Calculated properties

Calculations on a neutral nickel-on-germanium antisite in hexagonal Ni2SrGe [P63/mmc, No. 194] (32-atom cell) with DFT-HSE06 yield a DOS near EF (about ±0.4 eV) of 0.409 states/eV per atom.